First-principles data

Q: What does RPBE//r2SCAN+rVV10 give for the reaction HfCp(OMe)3 → Hf(C5H5)(OMe)2* + OMe* (HfCp(OMe)3 = (cyclopentadienyl)trimethoxohafnium) on clean C54-TiSi<sub>2</sub>(001) surface (cell footprint 1.57 nm²) (remark: not checked against measurements; other bonds change too; the slab has a lower form)?
A: The E(adsorbed products) − E(separated reactants) is -1.16 eV.

Task: estimate the r2SCAN+rVV10 result for the reaction TiBr4 → TiBr3* + Br* at a full inhibitor layer of butanethiol (bound by BuSH → C4H9S* + ½ H2; 5.6 per nm²), less one molecule per cell, on bare TiN(100) (1.78 nm² cell) (remark: not checked against measurements; other bonds change too; the inhibitors move aside, over an unknown barrier; the reference layer relaxed to a lower form).
Answer: E(adsorbed products) − E(separated reactants) -0.71 eV